PBEsol ΔSCF on r2SCAN+rVV10 geometries gives a surface O atom (bonded to 3 Hf, and to Hf of the adsorbate; 1.5 Å below the adsorbate-free surface's top heavy atom) beside reacted Hf(NMe2)4 (split into C6H19HfN3 (with H from the slab, on Hf and O) and C2H7N (with H from the slab, with no bond to the surface)) on hydroxylated monoclinic HfO₂(-111) slab carrying 2.3 terminal OH groups, 2.3 bridging OH groups and 2.3 H₂O molecules per square nanometer of surface (coverage 0.76 per nm²) (remark: its lab check passed, but had no case like this; other products may be lower) an O 1s core ionization energy (relative to the vacuum level of the surface with no adsorbate, calibrated using one experimental peak) of 534.85 eV and an O 1s relative binding energy (substrate line set to zero) of -0.03 eV.